{"compound": "GaY3", "space_group": "Immm, No. 71", "method": "r2SCAN", "ΔHf [eV atom⁻¹]": -0.33}
{"compound": "AuCu3In", "space_group": "Imma, No. 74", "method": "r2SCAN", "ΔHf [eV atom⁻¹]": -0.04}
{"compound": "Sr2W2N5", "space_group": "C2/m", "method": "r2SCAN", "ΔHf [eV atom⁻¹]": -0.92}
{"compound": "AgAu3In4Sr2", "space_group": "P-4m2, No. 115", "method": "r2SCAN", "ΔHf [eV atom⁻¹]": -0.56}
{"compound": "GeIrTi", "space_group": "P-62c, No. 190", "method": "r2SCAN", "ΔHf [eV atom⁻¹]": -0.78}
{"compound": "N8Si5Yb2", "space_group": "Cc, No. 9", "method": "r2SCAN", "ΔHf [eV atom⁻¹]": -1.38}
{"compound": "PdSbSm", "space_group": "P6_3/mmc, No. 194", "method": "r2SCAN", "ΔHf [eV atom⁻¹]": -1.18}
{"compound": "C12H12HgI2N2", "space_group": "P-1", "method": "r2SCAN+rVV10", "ΔHf [eV atom⁻¹]": -0.07}
{"compound": "Ac6MoO12", "space_group": "R-3, No. 148", "method": "r2SCAN", "ΔHf [eV atom⁻¹]": -3.36}
{"compound": "ordered RbIn0.5Ga0.5F3", "space_group": "R-3, No. 148", "method": "r2SCAN", "ΔHf [eV atom⁻¹]": -2.77}
{"compound": "Br4CdV", "space_group": "C2/m, No. 12", "method": "r2SCAN+U+rVV10", "ΔHf [eV atom⁻¹]": -1.12}
{"compound": "Ca3Ge2Si2", "space_group": "C2/m, No. 12", "method": "r2SCAN", "ΔHf [eV atom⁻¹]": -0.58}